DFT results

Crystal  System  Method  Remark  ¹¹⁵In quadrupolar coupling constant C_Q [MHz]  Asymmetry parameter η of the electric field gradient tensor
non-crystalline In–Ga–Zn oxide with [In]:[Ga]:[Zn] = 2:1:1  In atom (bonded to 6 O; 3.27 Å from the defect) at interstitial H (charge +1; as a hydroxyl; nearest metals Zn at 2.5 Å, In at 2.5 Å, Ga at 2.7 Å, In at 2.7 Å and In at 2.9 Å)  DFT (r2SCAN)  such values missed their lab check, which had only other elements; a learned potential made the glass; includes a lasting rearrangement of the glass  122  0.73